- aqueous Si-Br hydrolysis on post-halogen-etch Si (SiH(SiH₃)₂-Br cluster) with H₃O⁺ as the acid, microsolvated by 3 extra waters, 1 mol/L etchant, associative route: ωB97M-V/C-PCM//B3LYP-D4 (remark: this method missed its lab check; no saddle was found, so a constrained structure stands in for it; probably too high, as the hydronium must stay beside the bond) Gibbs free energy of the first transition state (Si-O bond formation) relative to the separated reactants at 25 °C 68.6 kJ/mol
- O(2×1)/Mo(110) with threefold-hollow adsorption at θ_O = 0.5, C atom (in C6H13S; bonded to 3 H and C) of reacted HexSH (split into C6H13S (on Mo) and H (on Mo)), coverage 0.89 × 10¹⁴ cm⁻²: r2SCAN+rVV10 (remark: other products may be lower) bond length d(C-H) 1.09 Å, d(C–C) 1.52 Å, vertical position with respect to the top non-H surface atom prior to adsorption 2.9 Å
- amorphous Si₃N₄ surface with 4.3 NH₂ nm⁻² and 4.3 NH nm⁻², WF6 adsorbed on a full inhibitor layer of acetic acid (bound by AcOH + NH2* → C2H3O2* + NH3; 4.3 per nm²), 1.16 nm² surface unit cell: transition-state theory on HSE06-D3(BJ)//r2SCAN+rVV10 (remark: not checked against measurements; one patch of a glass that a learned potential made; the slab has a lower form; with estimated vibrations) Arrhenius desorption activation energy of the intact molecule at 400 °C 0.36 eV, lg(k_des/s⁻¹), molecular desorption, T = 250 °C 12.0, lg(k_des/s⁻¹), molecular desorption, T = 400 °C 12.8
- zinc-blende boron phosphide (#216), F_P defect, charge-neutral defect, F displaced from the lattice site after relaxation: DFT (r2SCAN) d(F–B) for the nearest B atom among the neighbours of F and of its original site 1.45 Å, F–B bond-stretching force constant (closest B atom among the neighbours of F and of its original site) 14.2 eV/Å², F–B distance for the 2nd to 4th nearest B atoms among the neighbors of F and of its initial site 2.46 Å, F–B bond-stretching force constant (2nd to 4th closest B atoms among the neighbours of F and of its original site) 0.2 eV/Å²
- clean W(110), Mo(C6H6)2 adsorbed on a full inhibitor layer of (dimethylamino)trimethylsilane (bound by SiMe3(NMe2) → SiC5H14N* + ½ H2; 2.0 per nm²), 1.48 nm² surface unit cell: transition-state theory on optB88-vdW//r2SCAN+rVV10 (remark: not checked against measurements; a structure isn't fully relaxed; it binds more strongly between the inhibitors; rates may be too high at low temperature; the adsorbed precursor has a lower state, perhaps behind a barrier; with estimated vibrations) Arrhenius desorption activation energy of the intact molecule at 250 °C 0.56 eV, lg(k_des/s⁻¹), molecular desorption, T = 150 °C 9.8, lg(k_des/s⁻¹), molecular desorption, T = 250 °C 11.1, lg(k_des/s⁻¹), molecular desorption, T = 350 °C 11.9
- rock-salt MgO with 2 Be for Mg in 16 formula units, one quasi-random cell, (001) film at 0% biaxial strain, space group Cm, pseudocubic axes a ≤ b: DFT (PBEsol) (remark: not checked against measurements) unit-cell edge length a 4.185 Å, b 4.199 Å, unit cell parameter c 4.185 Å, volume per f.u. 18.38 Å3, max(abs(α − 90°), abs(β − 90°), abs(γ − 90°)) 0.6 °
- gaseous ZnEt(OMe), name: ethyl(methoxo)zinc: ωB97M-V without VV10//ωB97X-D3(BJ) (remark: not checked against measurements) static isotropic electronic polarizability α_iso 10.2 Å3
- the gas-phase ion-pair formation e⁻ + RuMeCl2 → RuMeCl⁺ + Cl⁻ + e⁻: PBE0-D3(BJ)//ωB97X-D3(BJ) (remark: not checked against measurements) 0 K thermochemical limit for the reaction 8.26 eV
- aluminum nitride, Vac_Al defect, spin-polarized, total moment 1 μB at charge state -2 and 0 μB at charge state -3, not the lowest-energy structure but a metastable one at charge state -2: hybrid DFT (HSE06) (remark: such values missed their lab check) Franck–Condon energy EFC in final charge state -2, from the ground-state geometry of initial charge state -3 0.65 eV, Huang–Rhys factor S for relaxation in charge state -2 from the geometry of charge state -3 10, effective phonon energy ħΩ in charge state -2, along the -2/-3 configuration coordinate 52 meV, Franck–Condon energy EFC in final charge state -3, from the ground-state geometry of initial charge state -2 0.83 eV, Huang–Rhys factor S for relaxation in charge state -3 from the geometry of charge state -2 13, effective phonon energy ħΩ in charge state -3, along the -2/-3 configuration coordinate 57 meV
- Al₂O₃(0001) (α phase, clean surface), surface Al atom (bonded to 3 O, and to O of the adsorbate; 0.1 Å above the adsorbate-free surface's top heavy atom; one of 3 alike) beside intact adsorbed W(CO)6, coverage 0.73 × 10¹⁴ cm⁻²: PBEsol ΔSCF on r2SCAN+rVV10 geometries (remark: its lab check passed, but had no case like this) Al 2p3/2 BE shift from the substrate signal 0.32 eV
- TiO₂:Y,Ta (α-PbO₂ type, 1 Y_Ti + 1 Ta_Ti per 16 f.u.), lowest-energy configuration found, zero stress: DFT (PBEsol) (remark: the same calculation in r2SCAN+rVV10 missed its lab check; the rutile cell can't hold a distortion that may lower it; these methods wrongly put other TiO2 phases below rutile; the α-PbO2-type cell's phonons weren't tested) ΔE_tot w.r.t. the rutile-type phase -43.7 meV per formula unit
- the reaction AlH(N(CH3)2)* → Al(N(CH3)2)* + H* on Al/Ir-terminated IrAl(110): rev-vdW-DF2 (remark: this method puts whole depositions too far uphill; a bond is so stretched that an adsorbate may be little more than its pieces) ΔrE for separately adsorbed species -0.11 eV
- first TS of the aqueous Si(OSiH₃)₃-OSiH₃ + HF reaction (Si-O bond breaking, cluster model of SiO₂), 3 further explicit waters, etchant at 1 mol/L, associative path; at this point: Si-F forms and H transfer: B3LYP-D4/C-PCM silicon–oxygen separation along the bond to the leaving group 1.684 Å, magnitude of the unstable-mode frequency 143 1/cm, forming Si–F bond distance 2.078 Å, angle between the incoming and leaving groups at the reaction center 179 °
- diffusion of the Al vacancy along the metastable form of the Σ5 (310)[001] symmetric tilt grain boundary in θ-CuAl2: DFT (PBEsol) (remark: not checked against measurements; metastable, as the host can rebuild around the defect) energy of the defect at the boundary minus that of the same defect in bulk CuAl₂ -1.09 eV
- W(NtBu)2(NMe2)2 adsorbed on Si(100)-(2×1), with one H on each dimer atom, coverage 0.42 per nm², intact: ωB97M-V//r2SCAN+rVV10 (remark: not checked against measurements) adsorption energy, defined as E(adsorbate/surface) − E(surface) − E(free adsorbate) -0.85 eV
- amorphous phase of In-Ga-Zn-O with 4:2:3 cation stoichiometry, O atom (bonded to 3 In and 1 Zn at 2.00 to 2.26 Å), pristine, quenched model 4: DFT (r2SCAN) (remark: such values missed their lab check; a learned potential made the glass) C_Q (e²qQ/h) of ¹⁷O -3.40 MHz, quadrupole asymmetry parameter η 0.46
- aqueous reaction Si(OH)₃-OH + HCl (Si-O bond cleavage), associative mechanism, 3 additional explicit waters, preformed etchant complex at 1 mol/L: DLPNO-CCSD(T)/CBS//B3LYP-D4 plus ωB97M-V/SMD solvation (remark: this method missed its lab check) Gibbs energy of activation at 25 °C taken as the largest increase from the reactants or any preceding minimum 70.4 kJ/mol, decadic logarithm of the Eyring–Polanyi rate per bond in s⁻¹ at 25 °C with the pre-formed etchant complex at 1 mol dm⁻³ 0.5
- P21/c ZrO₂ with 3.12% of the cations replaced by Mg and 3.12% by W, unstressed, disorder represented by a single Zr₃₀MgWO₆₄ quasirandom cell: DFT (LDA) εr^S (static, mean) 19.9, smallest principal static relative permittivity, strain-clamped 16.3, intermediate principal value of the clamped static dielectric tensor 20.8, largest principal static dielectric constant at fixed strain 22.8
- vapor-phase elimination of atomic Br from GaBr₃ to give GaBr₂: PBE0-D3(BJ)//ωB97X-D3(BJ) (remark: not checked against measurements) dissociation energy at 0 K 3.45 eV
- InGaZnO₄ (amorphous, low density, 5.53 g/cm³), Zn atom (bonded to 4 O; 2.97 Å from the defect) at interstitial H (charge +1; as a hydroxyl; nearest metals Zn at 2.3 Å, Ga at 2.5 Å, In at 2.6 Å, Zn at 2.8 Å and In at 2.9 Å): DFT (r2SCAN) (remark: such values missed their lab check; a learned potential made the glass) ⁶⁷Zn quadrupole coupling constant (C_Q) 4.5 MHz, quadrupole asymmetry parameter η 0.76
- β-ZrF4(100), top Zr atom (originally bonded to 6 F) carrying 2 THF, 1.54 nm² cell: r2SCAN+rVV10 Bader charge of the Zr atom 2.88 e, summed ligand Bader charge 0.23 e, outward relaxation of the Zr atom 0.17 Å, smallest bond length linking the zirconium atom to the surface 2.08 Å, number of bonds still linking the Zr atom to the surface 5
- Pd substituted at the W position in non-crystalline W₂N, average over sites: DFT (r2SCAN) (remark: a learned potential made the glass) QB(Pd) -0.72 e, VB(Pd) 16.7 Å3, Pd magnetic moment 0.0 Bohr magnetons, first-neighbour distance of the Pd atom 2.46 Å
- H interstitial (H_i) near the interface, o-Hf₀.₅Zr₀.₅O₂(100) on a-SiO₂, host a-SiO₂, depth from interface 2: 2.8 Å, bonded neighbors: 1 O at q = +1, 1 Si and 1 Zr at q = -1: hybrid DFT (HSE06) (remark: one site in one model; this method missed its lab check) isotropic HFCC (1H) of the atom with the largest spin population, charge state 0 1452.8 MHz
- cobalt (#194), Bᵢ defect, ferromagnetic, most stable site, B next to 6 Co, B taken from α-rhombohedral B: RPBE (remark: this method missed its lab check on heats of solution) solution energy without ZPE correction 0.59 eV
- the reaction RuO(tmm)* → RuO* + tmm* on Ru(10-15), tmm: trimethylenemethane: harmonic transition-state theory on RPBE//rev-vdW-DF2 log10 kf(200 °C) in s⁻¹ 7.4, log10 kf(300 °C) in s⁻¹ 8.4, log10 kf(400 °C) in s⁻¹ 9.1, log10 of the backward rate constant in site⁻¹ s⁻¹ at 300 °C and unit coverages 7.6
- amorphous phase of In-Ga-Zn-O with 1:1:4 cation stoichiometry, O atom (bonded to 2 Ga and 1 Zn at 1.85 to 1.94 Å), pristine, quenched model 3: r2SCAN with semicore states (remark: such values missed their lab check; a learned potential made the glass) C_Q (e²qQ/h) of ¹⁷O 5.50 MHz
- In(CH₃N₅)(OH)(H₂O)₄²⁺ (aq), octahedral, singlet, ligand bound by 1 ring N, protonated at ring N; ligand, in any protonation state: 5-aminotetrazolate: B3LYP-D4/C-PCM with no outer waters O–H bond length for the most positively charged H 0.974 Å, ZPE 463.8 kJ/mol, indium coordination number (CN) 6
- neutral Ru atom interacting with a neutral Hg atom in vacuum, lowest-lying state found, measured from the free-atom dissociation limit: scalar-relativistic ωB97M-V (remark: not checked against measurements) V(r = 2.6 Å) -0.212 eV
- clean m-ZrO₂(-111), N atom (bonded to H and 2 Si, and to Zr of the surface; donating an H bond to O) of intact adsorbed SiMe3(NHSiMe3), coverage 0.75 × 10¹⁴ cm⁻²: r2SCAN on r2SCAN+rVV10 geometries (remark: at best metastable, as a reacted form is lower) ground-state q_Bader(N) -1.97 e, atoms-in-molecules (AIM) charge on N with the core vacancy present and its charge counted -1.58 e, gain in QTAIM electron population of the adsorbate due to the core hole (exaggerates the charge transfer) 0.15
- wz-ZnO with a cation-site Mg concentration of 58.3%, stress-free, single Mg₂₈Zn₂₀O₄₈ special quasirandom structure, lowest-barrier path found without constraints for polarization reversal in 48 formula units: r2SCAN+rVV10 (remark: not checked against measurements; its saddle is one of uniform reversal) transition-state energy for polarization switching, relative to the initial polar state 23.6 meV per formula unit
- wz-AlN with a cation-site Sc concentration of 27.1%, (0001) film, equibiaxial strain -1%, one SQS realization, cell contents Al₃₅Sc₁₃N₄₈: DFT (LDA) (remark: not checked against measurements) unit-cell edge length a 3.179 Å, c lattice parameter 5.006 Å
- pristine (110) facet of rutile-type TiO₂, adsorbed product of the step MoO2Cl2 → MoO2Cl* + Cl*, coverage 0.87 × 10¹⁴ cm⁻²: r2SCAN on r2SCAN+rVV10 geometries (remark: the product may have lower forms) vacuum-level shift upon adsorption (vs. the adsorbate-free surface) 0.40 eV